DFT results

formula; space group; case; functional; remark; result
H₂O adsorbed on Mo(110) with an Cl precoverage of 8.9 nm⁻²; -; 1.12 nm² cell; RPBE//rev-vdW-DF2; the same calculation in rev-vdW-DF2 missed its lab check on clean surfaces; adsorption energy (negative values indicate binding) 0.08 eV
GaAs(100)-(2×2), ending in As-S pairs; -; recoil ejection of S from the surface, kick along the outward normal to the S atom, which has 2 S-Ga and 1 S-As bonds to the surface and lies 0.35 Å below the highest atom, 1.28 nm² cell at 0 K, one trajectory after a recoil of 7.263 eV; r2SCAN molecular dynamics; -; "force pulling the S atom back toward the surface at 93.7 fs 0.46 eV/Å; force pulling the S atom back toward the surface at 117.76 fs 0.30 eV/Å; force pulling the S atom back toward the surface at 142.9 fs 0.20 eV/Å"
bulk FeCl₂ crystal; C2/m; etch reaction FeCl2(s) + CH3CN(g) → FeCl2(CH3CN)(g); rev-vdW-DF2//r2SCAN+rVV10; only r2SCAN+rVV10 has a lab check's verdict; overall reaction energy per removed atom 0.89 eV
clean monoclinic ZrO₂(-111) substrate after Co(CO)₃(NO) adsorption; -; coverage 0.75 per nm², intact; r2SCAN+rVV10; not checked against measurements; E_ads (negative for stable adsorption) -1.39 eV